Calculated properties

Within PET-OMat-S (machine-learned potential), CoCs2S2 [Ibam, No. 72] is found to have an atomic volume of 32.2 Å³/atom.
Pt2RbCs3Cl12 [P-4m2, No. 115] was studied in GGA-PBE, where its atomic volume equals 32.2 Å³/atom.